Task: estimate the rev-vdW-DF2//r2SCAN+rVV10 result for the reaction [C4H12NSi]* + Mo(C6H6)2 → [C4H12NSi]Mo(C6H6)* + C6H6 at a full inhibitor layer of bis(dimethylamino)dimethylsilane (bound by SiMe2(NMe2)2 + H* → SiC4H12N* + C2H7N; 2.1 per nm²), less one molecule per cell, on amorphous SiO2 with 4.1 OH per nm² (1.45 nm² cell) (remark: not checked against measurements; a structure isn't fully relaxed; one patch of a glass that a learned potential made; the reference layer relaxed to a lower form; the slab has a lower form).
Answer: final-state energy with products adsorbed, relative to reactants at infinite separation 1.58 eV and reaction energy between isolated reactants and isolated products 1.98 eV

Q: What does transition-state theory on r2SCAN+rVV10 give for the reaction Mo(NMe2)4 → C8H23MoN4* + H* (by C-H scission; Mo(NMe2)4 = tetrakis(dimethylamido)molybdenum) at a full inhibitor layer of (dimethylamino)trimethylsilane (bound by SiMe3(NMe2) → SiC5H14N* + ½ H2; 2.0 per nm²) on clean W(110) surface (1.48 nm² cell, gas at 10 Pa) (remark: not checked against measurements; a product has no bond to the surface, and might desorb; an unconfirmed saddle; with estimated vibrations)?
A: The log₁₀ of the net reaction rate per surface site (s⁻¹) at 150 °C, side reactions ignored is -15.5, the log₁₀ of the net reaction rate per surface site (s⁻¹) at 250 °C, side reactions ignored is -13.7 and the log₁₀ of the net reaction rate per surface site (s⁻¹) at 350 °C, side reactions ignored is -12.5.